Ca3BiMn4O12 [Pm]
functional: DFT (r2SCAN)
shear modulus: 91 GPa
Young's modulus E: 236 GPa

LiMg6 [P63/m], (11-20) surface
functional: DFT (r2SCAN)
surface energy per unit area: 0.74 J m⁻²

KTaB2O6 [Pmn2_1]
functional: DFT (r2SCAN)
ρ_calc: 4.16 g/cm3
energy relative to the most stable decomposition products: 13 meV/atom
cohesive energy of the solid: 6.59 eV per atom

4H-Ag [P6_3/mmc]
functional: DFT (r2SCAN)
r2SCAN λ⟨ω²⟩ with spin-orbit correction where applied: 26 meV²
logarithmically averaged phonon energy ħω_log: 11.9 meV

Zr6AgIn [Pm-3]
functional: DFT (r2SCAN)
shear modulus: 54 GPa
Young's modulus E: 137 GPa

Y2MnFeO6 [P2_1/c]
functional: r2SCAN+U
remark: without LO-TO splitting
ω_max(Γ): 638 1/cm

La2Si3O9 [P6_3/m]
functional: DFT (r2SCAN)
ρ_calc: 4.15 g/cm3
energy relative to the most stable decomposition products: 43 meV/atom
cohesive energy of the solid: 6.73 eV per atom

AlB2-type NbB2 [P6/mmm]
functional: phonons alone in PBEsol, at 300 K
electron mean free path at 300 K: 7.7 nm

LiAg2In4 [P4/mmm]
functional: DFT (r2SCAN)
shear modulus: 19 GPa
Young's modulus E: 52 GPa

Tb2Ge2O7 [Fd-3m]
functional: hybrid DFT (HSE06)
remark: 4f levels left out
calculated minimum direct band gap: 5.19 eV
calculated energy gap including spin-orbit interaction: 5.05 eV

TlTaTeO6 [P312]
functional: hybrid DFT (HSE06)
calculated minimum direct band gap: 2.83 eV
ρ_calc: 6.57 g/cm3
energy relative to the most stable decomposition products: 69 meV/atom

Pt2Cu3 [R-3m], (01-12) facet
functional: DFT (r2SCAN)
electron work function: 5.08 eV

monoclinic Lu2O3
functional: hybrid DFT (HSE06)
calculated minimum direct band gap: 5.74 eV
observed: Lu2O3 (Ia-3): band gap = 5.5 eV

BaPdS2 [Cmcm]
functional: HSE06+D3
magnetic moment: 0.00 μ_B/atom

Cu3Nb2O8 [P-1]
functional: DFT (r2SCAN)
1/α at 30.4 nm (TDDFT): 11.6 nm
1/α at 58.4 nm (TDDFT): 9.3 nm
TDDFT reflectance at 30.4 nm: 1.2 %
TDDFT reflectance at 58.4 nm: 6.6 %

MgTiIn2 [P4/mmm]
functional: r2SCAN+rVV10
formation energy: -0.15 eV per atom

BaAl2Si2O8 [P-3], (0001) facet
functional: DFT (r2SCAN)
surface energy per unit area: 0.66 J m⁻²

CuNi2O4 [Fd-3m], (100) facet
functional: DFT (r2SCAN)
surface energy per unit area: 0.99 J m⁻²

NaAlTe2 [I4/mcm]
functional: hybrid DFT (HSE06)
calculated bandgap: 2.06 eV

Gd6IrO12 [R-3]
functional: Boltzmann equation in r2SCAN
proportion of κ_L due to wave-like phonon tunnelling at 300 K (Boltzmann equation, r2SCAN): 8.44 %
mean relative phonon linewidth at 300 K (BTE, r2SCAN): 2.14 %

CuInSnSe4 [I-4]
functional: HSE06 with spin-orbit coupling where it matters, at 300 K
electron density-of-states effective mass (HSE06): 0.15 m_0

KBiO3 [I4/mcm]
functional: DFT (r2SCAN)
formation energy: -1.22 eV per atom

Y3S4 [Cmmm]
functional: DFT (r2SCAN)
r2SCAN λ⟨ω²⟩ with spin-orbit correction where applied: 145 meV²
logarithmically averaged phonon energy ħω_log: 20.8 meV

BaY2Te4 [Pnma]
functional: hybrid DFT (HSE06)
calculated minimum direct band gap: 1.44 eV
calculated energy gap including spin-orbit interaction: 1.21 eV
ρ_calc: 5.49 g/cm3
energy relative to the most stable decomposition products: -31 meV/atom